Computed values

Q: What does r2SCAN ΔSCF give for a Zn atom (neighbours O at 1.93, 1.96 and 1.98 Å; H at 1.80 Å; nearest metal Zn at 2.71 Å; 1.8 Å from the defect) at an O vacancy holding one H (charge +1; as H on metal; the missing O was bonded to 1 In, 1 Ga and 2 Zn; nearest metals Zn at 2.1 Å, Ga at 2.1 Å, In at 2.1 Å, Zn at 2.3 Å and Zn at 3.3 Å) in a-InGaZnO4 (remark: not checked against measurements; a learned potential made the glass; without the cell's charged background, about 0.2 eV higher per unit of positive charge)?
A: The Zn 2p binding energy relative to the average for zinc in the defect-free film is 0.07 eV.

Q: What does LAK ΔSCF on r2SCAN geometries give for a Zn atom (with a share of the trapped electrons; neighbours O at 1.87, 2.00 and 2.49 Å; nearest metal Zn at 2.48 Å; 1.58 Å from the defect) at an O vacancy holding one H (charge -1; as H on metal; the missing O was bonded to 1 In, 1 Ga and 2 Zn; nearest metals Zn at 1.6 Å, In at 1.6 Å, Zn at 2.1 Å, Zn at 2.4 Å and Ga at 2.9 Å) in amorphous mixed oxide of indium, gallium and zinc in the atomic proportions 1:1:4 (remark: not checked against measurements; a learned potential made the glass; it may ionize in a larger cell; metals trap two of the electrons, and in HSE06 such forms are almost never as stable as charge +1; without the cell's charged background, about 0.2 eV higher per unit of positive charge)?
A: The Zn 2p binding energy relative to the average for zinc in the defect-free film is 0.01 eV.